- Ca3IrC4 [Immm]: r2SCAN maximum zone-center phonon frequency without the nonanalytic correction 1405 cm⁻¹, wavenumber of the softest optical phonon -190 cm⁻¹
- TiSnO4 [I-4m2]: r2SCAN, of the electrons alone, at long wavelengths index of refraction (n) 2.199, birefringence Δn 0.061
- Li4ZnAl3 [R3m]: r2SCAN current spin polarization (I_maj − I_min)/(I_maj + I_min) 0.0 %
- Fe4ZnB4 [Pmmn]: r2SCAN largest atom-resolved magnetic moment 2.08 Bohr magnetons, net magnetization 1.13 T, abs((N_↑ − N_↓)/(N_↑ + N_↓)) at EF 39 %, magnetic energy difference ΔE = E_other − EFM (lowest-energy other order) 6 meV per magnetic atom
- CsHSO4 [P21/m]: r2SCAN+rVV10 heat of formation -1.71 eV/atom; vs experiment: CsHSO4 (P21/c): formation enthalpy = -1158.1 kJ/mol (298 K)
- Rb2InBrCl2 [Immm]: optB86b-vdW heat of formation -1.64 eV/atom
- double perovskite La2FeCrO6 [R-3]: r2SCAN+U electron effective mass 4.45 m_e
- Th2SiN4 [P21/m]: r2SCAN density 8.50 g/cc, atomisation energy per atom 6.71 eV/atom
- K2Na2CdP2 [R-3m], element: K: r2SCAN+rVV10 lowest phonon frequency ω_min across Γ (acoustic modes excluded) and the cell-doubling q-points in vdW-inclusive r2SCAN 4 cm⁻¹
- AgTe3I [Pmna]: at 0 K, the Pockels tensor max. clamped EO coefficient rij 0.00 pm/V, n³r^S/ε in the optimum orientation (ε ∥ applied field) 0.00 pm/V, maximum clamped electro-optic figure of merit n³r 0.00 pm/V
- LuBC [Cmcm]: PBE atomic volume 11.9 Å3/atom
- PbPtF8 [P-1]: HSE06 computed Eg^dir 3.58 eV
- uranyl oxide [P63/mmc]: the Wannier-Mott model (on r2SCAN's masses and permittivity) exciton binding energy Eb (Wannier–Mott model) 0.208 eV, effective Bohr radius of the Mott-Wannier exciton 3.9 Å
- Cs2H6TeO6Cl2 [P21/c]: r2SCAN magnetic moment per atom 0.00 μ_B/atom
- Ti5MoCuGe [Pmm2]: r2SCAN atomic volume 15.4 Å3/atom
- ordered Ba0.5Ca0.5TiO3 [R3]: evGW0 computed Eg 4.90 eV